DFT results

| compound | space group | system | method | remark | net spin moment [Bohr magnetons per atom] |
|---|---|---|---|---|---|
| Ni₈Li₃Cu | #164 | - | DFT (PBEsol) | - | 0.25 |
| LiRuBr₄ | #82 | - | AM05 | doubtful: a missing or small moment may come from starting with too little spin, or none | 0.17 |
| CoSnF₆ | #148 | - | MS0 | - | 0.38 |
| CrAu₅ | #65 | biaxial ε∥ = -2.25%, (001) plane | r2SCAN meta-GGA | - | 0.00 |